| crystal | symmetry | functional | Cr³⁺ ⁴T2 band energy [eV] | Cr(III) ⁴T1(F) vertical excitation energy [eV] |
|---|---|---|---|---|
| Bi2Ga4O9 | Pbam | NEVPT2 | 2.232 | 3.26 |
| tetragonal LiScO2 | I41/amd | NEVPT2 | 2.011 | 3.03 |
| hexagonal InGaO3 | - | NEVPT2 | 1.936 | 2.93 |
| KScO2 | R-3m | NEVPT2 | 1.918 | 2.91 |